With WC, we obtain for a (10$\bar{1}$0)-oriented film of Pd$_{5}$Mo (film thickness ca. 8 Å, Miller–Bravais indices {11-20} in the hexagonal parent, Pt substitution at the outermost Pd positions) a work function of 5.11 eV. Calculations on a (11$\bar{2}$0)-oriented film of ZrKTe$_{2}$ (about 8 Å thick, orientation given in the ordered crystal's axes, with cesium in place of the outermost potassium) with HSEsol yield a work function of 3.00 eV. With DFT (LDA), we obtain for a (1 0 0)-oriented MgSrSi surface (Pnma, #62) (15.5 Å thick layer) a work function of 4.30 eV. With DFT (r2SCAN), we obtain for the (100) surface of VCo2NiSi5 (Imm2) (5.6 Å film) a work function of 4.78 eV. With DFT (LDA), we obtain for a (1 0 0)-oriented WTiSi$_{4}$ surface (C2/m, #12) (13.6 Å thick layer) a work function of 4.72 eV. With hybrid DFT (HSE06), we obtain for a (1 1 0)-oriented CoIrTiSi surface (F$\bar{4}$3m, #216) (6.3 Å thick layer) (remark: not the ground state; doubtful: this k-mesh is coarse for a metal) a work function of 4.49 eV. With DFT-PBEsol, we obtain for a (110)-oriented film of GaAgAuSc (approx. thickness 9 Å, Zn instead of the outermost Ag) a work function of 4.10 eV. Calculations on the (0001) surface of VMo6 (R-3m) (12.6 Å film) with hybrid DFT (HSE06) yield a work function of 3.91 eV. Calculations on a (0 0 1)-oriented Al$_{5}$Ru$_{6}$Mo surface (Immm, #71) (6.3 Å thick layer) with DFT (LDA) yield a work function of 4.76 eV. With HSE03, we obtain for a (110)-oriented film of InZnBa$_{2}$ (approx. thickness 14 Å, Y instead of the outermost Ba) a work function of 3.49 eV. With DFT (LDA), we obtain for a two-dimensional structure of niobium(IV) telluride (NbTe$_{2}$) (P$\bar{6}$m2, #187) (2-layer) a work function of 5.41 eV. Calculations on a (0 1 0)-oriented SnIn$_{2}$Au$_{3}$ surface (P2$_{1}$/m, #11) (5.8 Å thick layer) with DFT (r2SCAN) yield a work function of 4.35 eV. With r2SCAN-L, we obtain for a two-dimensional structure of TiSbSe$_{4}$ (C2/m, #12) (2-layer) a work function of 5.59 eV. With DFT (LDA), we obtain for the (100) surface of Sr2NiO3Cl (P4/nmm) (9.5 Å film) a work function of 4.40 eV. Calculations on a (10$\bar{1}$0)-oriented Sn$_{6}$CuCo surface (R$\bar{3}$, #148) (8.8 Å thick layer) with DFT (r2SCAN) yield a work function of 4.22 eV. Calculations on the (11-20) surface of YGaGe (P3m1) (8.2 Å film) with HISS (remark: doubtful) yield a work function of 4.24 eV.